tetragonal LaPt2Zn2 (100) (space group I4/mmm, No. 139), 4.0 Å thick layer by HISS => calculated band gap 0.00 eV
trigonal Mg2HgZnS4 (11-20) (space group P3m1, No. 156), 4.0 Å thick layer by HSEsol => calculated band gap 3.50 eV
W2Rh3Zn (space group P4/mmm), (110) surface, 5.9 Å film by DFT-HSE06 => calculated band gap 0.00 eV
monoclinic NaLiMg4In2Se8 (space group Pm, No. 6) by DFT-PBEsol => calculated band gap 1.00 eV
trigonal IrCo4Ag3 (space group P3m1, No. 156) by DFT-PBEsol => calculated band gap 0.00 eV
monoclinic Cd4Zn6TeS3Se6 (space group Pm, No. 6) by N12 => calculated band gap 0.92 eV
tetragonal MgAu7Al2 (110) (space group I4/mmm, No. 139), 8.5 Å thick layer by HSEsol => calculated band gap 0.00 eV
hexagonal NbAuAl (11-20) (space group P-6m2, No. 187), 13.1 Å thick layer by HSE12s => calculated band gap 0.00 eV